Computed values

Within PET-MAD-S 1.6 (machine-learned potential), V₂TaNa₉Te₁₂ (P3m1, trigonal) is found to have a volume of 31.0 Å³/atom. UPO₄Cl (001) (Cmcm, orthorhombic) (7.0 Å film) was studied in PBEsol+SOC (remark: doubtful: differences from other cells or methods may come from unequal k-meshes, smearings or other settings), where its surface energy equals 0.47 J/m2. Zn₆AuAg₃Rh₂ (I4mm, tetragonal) was studied in HSE03, where its volume equals 15.2 Å³/atom. A neutral Mn vacancy defect in MnRb₃H₅ (I4/mcm, tetragonal) (36-atom cell, from the pure elements) was studied in r2SCAN+rVV10 (remark: not the ground state; doubtful: it includes the strain energy of another functional's geometry), where its formation energy equals 1.27 eV. The (100) surface of Hf2Zn2Ga (Cmmm) (10.5 Å film) was studied in PET-OMat-S (machine-learned potential), where its surface energy equals 1.48 J/m2. Within PET-OMat-S (machine-learned potential), a Nb dopant on a Zr site (3-fold site) in Zr₃GeN₂ (P6₃/mmc, hexagonal) (1 in 18) is found to have a substitution energy of 1.02 eV. A neutral Al vacancy defect in AlAg₃ (P4/mmm, tetragonal) (32-atom cell, Al-rich) was studied in DFT (r2SCAN), where its formation energy equals 0.48 eV. Pd substituting for Mn in L12 MnNi3 (Pm-3m) (1 in 8) was studied in DFT-PBEsol, where its density of states within about 0.4 eV of the Fermi level equals 1.267 states/eV per atom, its spin polarisation near the Fermi level equals 5.05 %, its net spin moment of the cell equals 33.17 μB and its largest spin moment on one atom equals 3.083 μB. A Zn dopant on a Ni site in NiCoIr₂ (I4/mmm, tetragonal) (1 in 8) was studied in DFT-PBEsol (remark: doubtful), where its density of states within about 0.4 eV of the Fermi level equals 1.399 states/eV per atom, its spin polarisation near the Fermi level equals -6.72 %, its net spin moment of the cell equals 3.146 μB and its largest spin moment on one atom equals 0.709 μB. Within EAM (force field), Ag₅Ni₃ (Cmmm, orthorhombic) is found to have an elastic Debye temperature of 269.2 K. Mg₂Ba₃ (101) (P4/mmm, tetragonal) (8.4 Å film) was studied in DFT-PBEsol, where its work function equals 2.63 eV. Within DFT (r2SCAN), the (110) surface of MgAuIn (F-43m) (6.8 Å film) is found to have a surface energy of 0.89 J/m2. Ni₂PdSc₃ (110) (P4/mmm, tetragonal) (8.9 Å film) was studied in PET-OMat-S (machine-learned potential), where its surface energy equals 1.12 J/m2. Within PET-OMat-S (machine-learned potential), a neutral native Al interstitial in Al₂Mo₃Nb₃C₄ (P3m1, trigonal) (48-atom cell, from the pure elements) (remark: doubtful: the cells may differ in a second way, such as a distortion that only some of them made, so their differences needn't come from the stated change) is found to have a formation energy of 1.55 eV. Within r2SCAN+rVV10, a neutral native Se interstitial in ScSbSe₂Te (P1, triclinic) (40-atom cell, from the pure elements) is found to have a formation energy of 1.07 eV. AlLiRb₂F₆ (P3̄m1, trigonal) was studied in hybrid DFT (HSE06), where its calculated widest gap near the Fermi level equals 9.426 eV and its calculated gap between filled and empty levels equals 9.426 eV. A neutral Al vacancy defect (next to 10 Al and 2 Mn) in Al₅Mn (P6̄2m, hexagonal) (36-atom cell) was studied in BEEF-vdW, where its largest spin moment on one atom equals 1.117 μB. TaNb7C4 (P-1) (far pair) was studied in DFT (r2SCAN), where its shortest distance between the two Ta atoms equals 5.278 Å. A neutral Te interstitial in ZrPtSe2Te2 (P-3m1) (24-atom cell, from the pure elements) was studied in DFT (LDA) (remark: doubtful: it includes the strain energy of another functional's geometry), where its formation energy equals 1.36 eV. Within DFT (r2SCAN), ordered CaCd₀.₇₅Hg₀.₂₅Ge (I4̄2m, tetragonal) is found to have a density of 5.740 g/cm³, a mean distance to the nearest neighbour of 2.925 Å, a lattice constant a of 6.240 Å, a lattice constant c of 14.69 Å, a mean distance from Hg to its 12 nearest neighbours of 3.092 Å and a mean distance from Cd to its 12 nearest neighbours of 3.093 Å. Within SevenNet-0 (machine-learned potential), Ga₂MoTi₃ (P4/mmm, tetragonal) is found to have a shear modulus (Hill average) of 20.76 GPa, a Young's modulus (Hill average) of 59.09 GPa, an elastic constant C11 of 146.0 GPa, an elastic constant C12 of 128.9 GPa, an elastic constant C13 of 111.4 GPa and an elastic constant C33 of 156.8 GPa. Within DFT-PBEsol, Si₁₁C₃ (Cm, monoclinic) is found to have a density of states within about 0.4 eV of the Fermi level of 0.192 states/eV per atom. Within TASK, PdPt₃ (0001) (P6₃/mmc, hexagonal) (9.3 Å film) (remark: doubtful) is found to have a density of states within about 0.2 eV of the Fermi level of 1.655 states/eV per atom. Within DFT-PBEsol, a Ga dopant on a Sn site in SnCa₂O₄ (Imma, orthorhombic) (1 in 4) (remark: doubtful: the moment doesn't fit the electron count, so bands are partly filled on this k-mesh) is found to have a net spin moment of the cell of 0.662 μB and a largest spin moment on one atom of 0.100 μB. A 2D sheet of ordered WS₁.₅Te₀.₅ (P2/m, monoclinic) (2 layers) was studied in r2SCAN+D3(BJ)-ATM+SOC, where its cleavage energy equals 0.34 J/m2. Within optPBE-vdW, YMg₆Ca₂ (112̄0) (P6/mmm, hexagonal) (13.6 Å film) (remark: doubtful) is found to have a density of states within about 0.2 eV of the Fermi level of 1.103 states/eV per atom. Within DFT (LDA), Al₂HgTe₂Se₂ (P1, triclinic) is found to have a mean electron effective mass of 0.15 m_e. Within r2SCAN+SOC, a Ge dopant on a Si site in Ru₂LaSi₂N (I4/mmm, tetragonal) (25% Ge) is found to have a density of states within about 0.4 eV of the Fermi level of 0.355 states/eV per atom. Te substituting for Se in Co2AuSe4 (I41/amd) (1 in 16) was studied in hybrid DFT (HSE06), where its density of states within about 0.4 eV of the Fermi level equals 0.281 states/eV per atom. The (110) surface of RhPdZnAl (P4mm) (10.7 Å film) was studied in DFT (r2SCAN), where its surface energy equals 1.66 J/m2. ZrTi2MoZn2 (Cmmm) was studied in hybrid DFT (HSE06), where its formation energy equals -0.14 eV/atom. Cd substituting for Au (next to 10 Au and 2 Sc) in ScAu5 (P-62m) (1 in 30) was studied in r2SCAN+SOC (remark: doubtful: it includes the strain energy of another functional's geometry), where its substitution energy equals -0.30 eV.